Computed values

| crystal | symmetry | case | theory | remark | result |
|---|---|---|---|---|---|
| lanthanum manganese indium boride LaMn2In2B | P4/mmm | using the LaRu2In2B cell parameters | DFT-LDA | - | magnetic moment per atom 0.65 μB/atom |
| potassium rubidium silver oxide KRb2Ag3O6 | C2/m | - | r2SCAN meta-GGA | - | electron band mass 0.78 m_e |
| C7H7ClO4 | P-1 | - | r²SCAN+D3(BJ) | without LO-TO splitting | ω_max(Γ) 3616 cm⁻¹ |
| ordered TiAuAl0.5In0.5 | P-4m2 | - | r2SCAN meta-GGA | - | formation energy -0.45 eV/atom |
| Ru-Co compound Ru3Co | Immm | using the Fe3Co cell parameters | GGA-PBEsol | - | density of states within about 0.2 eV of the Fermi energy 1.407 states/eV per atom; mean Fermi velocity ⟨v_F⟩ 2.606 10⁵ m/s; spin polarisation of the electronic states near the Fermi level -36.61 %; maximum site-projected spin moment 0.721 μ_B |
| Al4N2PAs | Cm | - | GGA-PBEsol | - | density of states within about 0.2 eV of the Fermi energy 0.090 states/eV per atom |
| beta-USi2 | - | (10-10)-plane biaxial strain: +3%, cell clamped out of plane | GGA-PBEsol | without LO-TO splitting | ω_max(Γ) 440 cm⁻¹ |
| BeCdZn2TeSe3 | Pm | - | TASK | - | calculated minimum vertical band gap 1.731 eV |